Simulation summary

D022 InPd$_3$, Pd-site Lu (site 1 of 2), 1 in 24
functional: HSE
density of states within about 0.4 eV of the Fermi level: 0.265 states/eV per atom

Rh$_8$Mo (I4/mmm)
functional: MACE-MPA-0 (machine-learned potential)
elastic constant C44: 179.9 GPa
highest zone-centre vibration of the computed cell: 208.7 cm⁻¹
Poisson's ratio (Hill average): 0.277
longitudinal speed of sound in a polycrystal: 6.300 km/s
transverse speed of sound in a polycrystal: 3.497 km/s
elastic Debye temperature: 477.0 K

Ag$_3$Mg$_4$ (I4/mmm), (100) surface, 8.3 Å film
functional: r²SCAN
density of states within about 0.2 eV of the Fermi level: 0.317 states/eV per atom

ZnAlNO (Pca21)
functional: N12-SX
onset of strong absorption (10 per μm): 4.912 eV
reflectance at 589 nm: 10.28 %
refractive index at 589 nm: 1.944
extinction coefficient at 589 nm: 0.000
refractive index at 193 nm: 2.175
extinction coefficient at 193 nm: 0.336

NiCo$_2$ (I4/mmm), (110) surface, 8.6 Å film
functional: optPBE-vdW
density of states within about 0.2 eV of the Fermi level: 1.304 states/eV per atom
spin polarisation near the Fermi level: -73.74 %
largest spin moment on one atom: 1.824 μB

SnC2O4 (C2/c), B substituting for C, 1 in 12
functional: rVV10
substitution energy: -0.8 eV

AgNiCo$_2$ (I4/mmm), (100) surface, 3.6 Å film
functional: EAM (force field)
surface energy: 1.5 J/m2

Ni$_8$Co$_4$Fe (C2/m)
functional: PET-OMat-S (machine-learned potential)
lowest optical phonon at the zone centre (negative if imaginary): 94.76 cm⁻¹

Al$_3$Cu$_4$W (P4/mmm)
functional: SOGGA
density of states within about 0.2 eV of the Fermi level: 0.246 states/eV per atom

KYGeS4 (P2_1, no. 4), neutral V_S defect (site 1 of 4), 28-atom supercell, referenced to the pure elements
functional: GGA-PBEsol
defect formation energy: 1.7 eV

NiCo$_5$Mn$_6$ (Immm)
functional: GGA-PBEsol
remark: without LO-TO splitting
top optical phonon: 307 cm-1

GaIn$_2$P$_3$ (P2$_1$), In-site Cd (site 2 of 2), 1 in 8
functional: mBEEF
remark: doubtful: it includes the strain energy of another functional's geometry
substitution energy: 1.1 eV

AlGaS$_3$ (Cmc2$_1$), 2D sheet, 1 layer
functional: HSE06+BSE
binding energy of the lowest direct exciton: 0.742 eV
energy of the lowest bright exciton: 3.413 eV

In$_7$N$_2$P$_2$Sb$_3$ (R3m)
functional: HISS
density of states within about 0.4 eV of the Fermi level: 0.088 states/eV per atom

SrRhCoAs2 (I-4m2), (100) surface, 3.9 Å film
functional: r²SCAN
net moment: 0.3 μB/atom

Sc2Te3 (Immm), (010) surface, 8.7 Å film
functional: HISS
ionization energy: 5.7 eV

Sc4AsSe3 (I4/mmm)
functional: r²SCAN
density of states within about 0.4 eV of the Fermi level: 0.506 states/eV per atom

Zn6InGa8 (R-3)
functional: HSE
remark: doubtful: it includes the strain energy of another functional's geometry
energy of formation: 0.1 eV/atom

ScNi2P2 (P-3m1), Nb substituting for Sc, 1 in 6
functional: r²SCAN+SOC
substitution energy: 1.2 eV

Zn3SSeTe (Pm, no. 6), neutral V_Se defect (site 1 of 2), 24-atom supercell, referenced to the pure elements
functional: GGA-PBEsol
defect formation energy: 3.3 eV

BeZnS2 (Cm), (010) surface, 5.4 Å film
functional: PET-OMat-S (machine-learned potential)
surface energy: 0.5 J/m2

ZrTiSn (P4/nmm), (001) surface, 7.7 Å film
functional: r²SCAN
calculated band gap: 0.0 eV

TiHf$_2$O$_6$ (P4$_2$/mnm), (001) surface, 4.7 Å film
functional: HSE06+BSE
binding energy of the lowest direct exciton: 1.320 eV
energy of the lowest bright exciton: 2.503 eV

KSrBi (P63/mmc)
functional: WC
energy of formation: -0.8 eV/atom

Pd4Au4Bi, (100) film, about 9 Å thick (on the ordered crystal's own axes)
functional: HISS
work function: 4.6 eV

Pa3As4 (I-43d)
functional: r²SCAN
lattice constant a: 8.562 Å

Sb$_2$SeTe$_2$ (P$\bar{1}$), 2D sheet, 1 layer
functional: PBEsol+D3(BJ)
electron affinity: 4.5 eV

Al$_2$Ga$_3$N$_4$P (Cm), Al-site Mg (site 1 of 2), 1 in 6
functional: r²SCAN
remark: doubtful
net spin moment of the cell: 0.333 μB
largest spin moment on one atom: 0.067 μB

GaPdBa, (110) surface slab, about 10 Å thick (on the ordered crystal's own axes), with La for the outermost Ba
functional: WC
work function: 2.1 eV

Sr$_2$ZnPBi (Cmc2$_1$)
functional: GGA-PBEsol
calculated gap between filled and empty levels: 0.000 eV

HfSe$_5$ (Cmcm), 2D sheet, 1 layer
functional: BEEF-vdW
work function: 5.3 eV

Rh$_2$FeGe (I4/mmm), (100) surface, 7.9 Å film
functional: GGA-PBEsol
work function: 4.8 eV